First-principles data

Mo2S2SeTe in P3m1
functional: PBE
theoretical electronic band gap: 0.33 eV

Ti₂W₃Cu in C2, No. 5
functional: PBE
theoretical electronic band gap: 0.00 eV

Hg2STe in P3m1, -1% uniaxial strain along [0001]
functional: PW91
theoretical electronic band gap: 0.00 eV

Fe₃Co₂Mn in P3̄m1, No. 164
functional: r²SCAN
theoretical electronic band gap: 0.00 eV

HfPtS₄ in P2/m, No. 10, (001) in-plane biaxial strain of -0.8%
functional: LDA (VWN)
theoretical electronic band gap: 0.55 eV

In₂GaAlAs₄ in Pmm2, No. 25
functional: PBE+D4
theoretical electronic band gap: 0.28 eV

Sb₂S₃ in P6₁, No. 169, external pressure of 2 GPa
functional: LDA
theoretical electronic band gap: 0.94 eV
observed: Sb2S3 (Pnma) at ambient pressure: band gap = 1.62 eV

hydrophilite (CaCl₂)
functional: HSE06@PBE
theoretical electronic band gap: 7.22 eV
observed: band gap = 10.5 eV (single crystal, XPS and quantum yield)